Computed values

[r2SCAN+rVV10] HfSnS₃ (Pnma): band gap pressure coefficient = -127 meV/GPa, calculated band gap volume deformation potential = 3.83 eV, calculated direct band gap deformation potential ∂E_g,dir/∂ln V = 3.73 eV, incompressibility K = 30.1 GPa